crystal  symmetry  functional  result
F6FeSi  P-1  HSE06 hybrid DFT  largest magnitude of the magnetisation integrated over one Fe-centred atomic sphere 3.51 μB
AsHNaRb  P3m1  r2SCAN+rVV10  in-plane (ab) electron effective mass 0.22 m0; c-axis electron effective mass 0.42 m0